ScRu3Be2Al6 (P6/mmm) / PBEsol / mass per unit volume: 5.29 g/cm3 / E_compound − E_competing phases: 117 meV per atom / density of states at the Fermi level: 0.26 per eV per atom
In5Zr8N11 (R-3m) / PBEsol / mass per unit volume: 6.78 g/cm3 / E_compound − E_competing phases: 45 meV per atom / density of states at the Fermi level: 0.20 per eV per atom
CaPtTe (F-43m) / r2SCAN / mass per unit volume: 8.25 g/cm3 / crystal binding energy relative to isolated atoms: 4.44 eV per atom / density of states at the Fermi level: 0.015 per eV per atom
Lu2TeS2 (R-3m) / rev-vdW-DF2 / mass per unit volume: 6.69 g/cm3 / E_compound − E_competing phases: 89 meV per atom
HgAl2SiO6 (C2) / r2SCAN / mass per unit volume: 5.80 g/cm3 / E_compound − E_competing phases: 51 meV per atom / crystal binding energy relative to isolated atoms: 5.53 eV per atom
YTe3 (Cmcm) / r²SCAN+rVV10 / mass per unit volume: 6.50 g/cm3 / E_compound − E_competing phases: -26 meV per atom / crystal binding energy relative to isolated atoms: 4.03 eV per atom / density of states at the Fermi level: 0.20 per eV per atom
Zr3Mo2Ga3B (P63/mcm) / PBEsol / mass per unit volume: 7.95 g/cm3 / E_compound − E_competing phases: 35 meV per atom / density of states at the Fermi level: 0.57 per eV per atom
CuTaS2 (P3m1), treated as non-magnetic / r2SCAN / mass per unit volume: 7.81 g/cm3 / crystal binding energy relative to isolated atoms: 5.10 eV per atom / density of states at the Fermi level: 0.269 per eV per atom
ZnMnTeO6 (P312) / r²SCAN+U / mass per unit volume: 5.92 g/cm3 / E_compound − E_competing phases: -11 meV per atom
Ba3Sr4Ge13 (P21/m) / r2SCAN / mass per unit volume: 5.25 g/cm3 / E_compound − E_competing phases: 49 meV per atom / crystal binding energy relative to isolated atoms: 3.75 eV per atom / density of states at the Fermi level: 0.19 per eV per atom
IrPO4 (Cmcm) / r²SCAN+rVV10 / mass per unit volume: 7.38 g/cm3 / E_compound − E_competing phases: 64 meV per atom / crystal binding energy relative to isolated atoms: 5.36 eV per atom
Ca4TiN4 (P-1) / r2SCAN / mass per unit volume: 3.11 g/cm3 / E_compound − E_competing phases: -51 meV per atom / crystal binding energy relative to isolated atoms: 4.93 eV per atom